DFT results

bare monoclinic HfO2(-111), surface Hf atom (bonded to 6 O, and to O of the adsorbate; 1.1 Å below the adsorbate-free surface's top heavy atom) beside reacted SOCl2 (split into ClOS (on Hf and O) and Cl (on Hf)), coverage 0.76 per nm² by PBEsol ΔSCF on r²SCAN+rVV10 geometries (remark: its lab check passed, but had no case like this; other products may be lower; less sure for a transition metal in a compound) => binding energy offset of the hafnium 4f7/2 photoemission peak from the substrate's own peak 0.23 eV